Computed values

With SevenNet-0 (machine-learned potential), we obtain for Na2TeO (space group #157) (remark: doubtful: it relaxed to a cell whose proportions differ from the given one's by over 8%) a formation energy of -0.90 eV per atom.